DFT results

HSE06 hybrid DFT run on O-deficient site (V_O) with added N close to the a-HfO2/a-In2O3 interface, a-HfO2 side of interface 1, d = 1.0 Å (remark: one site in one model; this method missed its lab check) finished: Fermi contact coupling of 14N at the atom carrying the most spin, charge state +3 = 19.1 MHz